Simulation summary

Formula & Space group & Functional & Remark & ΔH$_{f}$ [eV per atom] \\
\hline
Co$_{3}$PdSi$_{4}$ & R3 & PET-OMat-S (machine-learned potential) & - & -0.50 \\
LuZr$_{2}$NbO$_{8}$ & I-4 & r²SCAN & - & -3.55 \\
ZnGa2SiN4 & I-42m & GGA-PBEsol & - & -0.74 \\
SrInZn$_{2}$Ga & Imm2 & WC & - & -0.34 \\
Te$_{4}$O$_{4}$SeS$_{3}$ & Cm & rVV10 & - & -0.53 \\
HgCd$_{3}$Te$_{4}$ & Pmm2 & PET-OMAD-S (machine-learned potential) & - & -0.32 \\
Pb5CdS6 & P-3m1 & GGA-PBEsol & - & -0.55 \\
In$_{2}$AlN$_{3}$ & Pm & vdW-DF-C09 & doubtful: it includes the strain energy of another functional's geometry & -0.64 \\
MgSc$_{2}$HfO$_{6}$ & R-3 & WC & doubtful: it includes the strain energy of another functional's geometry & -3.45 \\
Rh$_{4}$CuAl$_{5}$ & P-6m2 & MACE-MPA-0 (machine-learned potential) & - & -0.67 \\
Cd7Sn & Fm-3m & rVV10 & - & 0.02 \\
Ti$_{3}$Ir$_{2}$Ge$_{3}$ & P-62m & r²SCAN & - & -0.68 \\
AgCdSeF & P4/nmm & LDA & doubtful: it includes the strain energy of another functional's geometry & -0.89 \\
Sn$_{2}$CdO$_{2}$Cl$_{2}$ & C2/m & rVV10 & - & -1.38 \\
Li$_{2}$CuPS$_{4}$ & I-4 & WC & - & -0.76 \\
InGaY$_{4}$Sb$_{6}$ & Cm & GGA-PBEsol & - & -0.50 \\